DFT results

BiSbTe₃ (space group P2/m), P atom occupying a Te lattice site (P_Te), ordered alloy, 2n, first shell of 1 Sb plus 2 Bi averaging 3.04 Å
functional: hybrid DFT (HSE06)
closest phosphorus–antimony distance, charge state -1: 2.60 Å
Δr(P) from the lattice site, q = -1: 0.19 Å